Computed values

## Ru2Ge (P63/mmc), at the lattice parameters of Co2Ge
BEEF-vdW results
D(E) averaged from about 0.2 eV below to about 0.2 eV above EF: 1.136 states/eV per atom

## SrAu2Zn2 (P4/nmm)
GGA-PBEsol results
remark: doubtful
D(E) averaged from about 0.2 eV below to about 0.2 eV above EF: 0.451 states/eV per atom

## PdAgSb4 (P4/mmm)
GGA-PBEsol results
D(E) averaged from about 0.2 eV below to about 0.2 eV above EF: 0.383 states/eV per atom

## Ti5RuFe4 (P4/mmm)
GGA-PBEsol results
D(E) averaged from about 0.2 eV below to about 0.2 eV above EF: 0.336 states/eV per atom

## Ru7Ni (P2/m), on the lattice of Fe7Ni
GGA-PBEsol results
D(E) averaged from about 0.2 eV below to about 0.2 eV above EF: 1.119 states/eV per atom

## La4Au3Pb (Pmm2), at the lattice parameters of La4Au3Ge
GGA-PBEsol results
D(E) averaged from about 0.2 eV below to about 0.2 eV above EF: 0.944 states/eV per atom
isotropic shear modulus μ (Hill approximation): 11.65 GPa
VRH-averaged elastic modulus E: 33.42 GPa
Poisson's ratio νH in the Hill approximation: 0.435
polycrystalline longitudinal sound velocity: 3.088 km/s
S-wave velocity of the polycrystalline material: 1.050 km/s

## ε-Ti2N (P42/mnm), -4.5% uniaxial strain along [001]
AM05 results
D(E) averaged from about 0.2 eV below to about 0.2 eV above EF: 0.477 states/eV per atom
strain energy per atom: 35.20 meV atom⁻¹
uniaxial stress (+ tensile, − compressive): -21.18 GPa

## SrMg6Al2 (P4/mmm), +0.75% isotropic strain within the (001) plane
r²SCAN results
D(E) averaged from about 0.2 eV below to about 0.2 eV above EF: 0.348 states/eV per atom
strain energy per atom: 0.619 meV atom⁻¹
half-trace of the in-plane stress tensor (compression negative): 0.403 GPa

## A15 Ta3Sn, uniaxial [111] strain of +3%, laterally clamped
GGA-PBEsol results
D(E) averaged from about 0.2 eV below to about 0.2 eV above EF: 1.097 states/eV per atom
strain energy per atom: 10.34 meV atom⁻¹
uniaxial stress (+ tensile, − compressive): 5.673 GPa

## Ni3Sn (Pm-3m), at the lattice parameters of Ni3Fe
GGA-PBEsol results
D(E) averaged from about 0.2 eV below to about 0.2 eV above EF: 0.542 states/eV per atom
Fermi velocity averaged over the Fermi surface: 1.910 10⁵ m/s
isotropic shear modulus μ (Hill approximation): 151.5 GPa
VRH-averaged elastic modulus E: 402.2 GPa
C11: 520.3 GPa
C12: 322.7 GPa

## MnS (manganese sulfide) (P42/mnm)
DFT-LDA results
remark: not the ground state
D(E) averaged from about 0.2 eV below to about 0.2 eV above EF: 0.752 states/eV per atom
near-EF spin polarization: -35.82 %
largest single-site spin moment (m_max): 4.016 μ_B
experiment: MnS (α, Fm-3m): ordered moment = 5 μB (for Mn, low temperature, neutron diffraction)

## Ir3Au (P4/mmm)
SCAN results
D(E) averaged from about 0.2 eV below to about 0.2 eV above EF: 0.745 states/eV per atom
Fermi velocity averaged over the Fermi surface: 5.596 10⁵ m/s

## Pd6SbTe2 (I4mm), -1% biaxial strain in the (001) plane
r²SCAN results
D(E) averaged from about 0.2 eV below to about 0.2 eV above EF: 0.532 states/eV per atom
strain energy per atom: 1.534 meV atom⁻¹
half-trace of the in-plane stress tensor (compression negative): -1.004 GPa

## Nb2C (P-3m1), +3.6% shear strain between [1-100] and [11-20]
HSE results
D(E) averaged from about 0.2 eV below to about 0.2 eV above EF: 0.221 states/eV per atom
Fermi velocity averaged over the Fermi surface: 3.717 10⁵ m/s
strain energy per atom: 7.422 meV atom⁻¹
stress in shear: 5.062 GPa

## ZrTiTa2N4 (Pmm2), -1% biaxial strain in the (001) plane
r²SCAN results
D(E) averaged from about 0.2 eV below to about 0.2 eV above EF: 0.341 states/eV per atom
strain energy per atom: 4.699 meV atom⁻¹
half-trace of the in-plane stress tensor (compression negative): -6.902 GPa

## FeRh2Al4 (I4/mmm)
WC results
D(E) averaged from about 0.2 eV below to about 0.2 eV above EF: 0.404 states/eV per atom

## RhCuAl3 (I4mm)
LAK results
D(E) averaged from about 0.2 eV below to about 0.2 eV above EF: 0.389 states/eV per atom

## Mo2Co5Ru (Amm2)
r²SCAN results
D(E) averaged from about 0.2 eV below to about 0.2 eV above EF: 0.877 states/eV per atom

## Pt3Se (Cmcm)
rMGGAC results
D(E) averaged from about 0.2 eV below to about 0.2 eV above EF: 0.599 states/eV per atom

## TiRu2MoN4 (P-3m1), at 12 gigapascals
r²SCAN results
D(E) averaged from about 0.2 eV below to about 0.2 eV above EF: 0.755 states/eV per atom

## CoPt2Cu2 (P-3m1), +2.4% [0001] uniaxial strain
DFT-LDA results
D(E) averaged from about 0.2 eV below to about 0.2 eV above EF: 0.805 states/eV per atom
near-EF spin polarization: -53.76 %
largest single-site spin moment (m_max): 1.802 μ_B
orbital moment of the most magnetic element: 0.107 μ_B

## Ca3ScAu4 (P4/mmm), ε_biax = -4.5% in the (001) plane, all other strains zero
r2SCAN-L results
D(E) averaged from about 0.2 eV below to about 0.2 eV above EF: 0.660 states/eV per atom

## Co3Pt2PdNi2 (Pmmm)
DFT-LDA results
D(E) averaged from about 0.2 eV below to about 0.2 eV above EF: 1.251 states/eV per atom
near-EF spin polarization: -68.88 %
largest single-site spin moment (m_max): 1.900 μ_B

## PtCuAl2 (Imm2)
GGA-PBEsol results
D(E) averaged from about 0.2 eV below to about 0.2 eV above EF: 0.354 states/eV per atom
Fermi velocity averaged over the Fermi surface: 7.400 10⁵ m/s

## FeIr2Co (Pmmn), +1% biaxial strain in the (001) plane
GGA-PBEsol results
D(E) averaged from about 0.2 eV below to about 0.2 eV above EF: 1.251 states/eV per atom
near-EF spin polarization: 25.83 %
largest single-site spin moment (m_max): 1.987 μ_B
strain energy per atom: 4.174 meV atom⁻¹
half-trace of the in-plane stress tensor (compression negative): 5.541 GPa

## Zr2S3 (C2/m), -2.25% [100] uniaxial strain
r²SCAN results
D(E) averaged from about 0.2 eV below to about 0.2 eV above EF: 0.453 states/eV per atom
strain energy per atom: 4.063 meV atom⁻¹
uniaxial stress (+ tensile, − compressive): -2.845 GPa

## MgZrZn (P4/nmm), at the lattice parameters of MgZrAg
mTASK results
D(E) averaged from about 0.2 eV below to about 0.2 eV above EF: 0.542 states/eV per atom

## MnIr2Ge (Fm-3m)
LDA (VWN) results
D(E) averaged from about 0.2 eV below to about 0.2 eV above EF: 0.806 states/eV per atom
Fermi velocity averaged over the Fermi surface: 2.764 10⁵ m/s
near-EF spin polarization: -15.96 %
largest single-site spin moment (m_max): 3.541 μ_B

## TaNi2Al5 (I4/mmm), at 6 gigapascals
optB86b-vdW results
D(E) averaged from about 0.2 eV below to about 0.2 eV above EF: 0.282 states/eV per atom

## AgPtAu6 (I4/mmm), +2.25% isotropic strain within the (110) plane
HSE results
remark: doubtful
D(E) averaged from about 0.2 eV below to about 0.2 eV above EF: 0.237 states/eV per atom

## Mn5Ni (P-62m)
AM05+SOC results
D(E) averaged from about 0.2 eV below to about 0.2 eV above EF: 1.310 states/eV per atom

## Zr4MoN4 (I4/m), -0.75% biaxial strain in the (001) plane
MS-PBEl results
D(E) averaged from about 0.2 eV below to about 0.2 eV above EF: 0.207 states/eV per atom
strain energy per atom: 2.973 meV atom⁻¹
half-trace of the in-plane stress tensor (compression negative): -4.574 GPa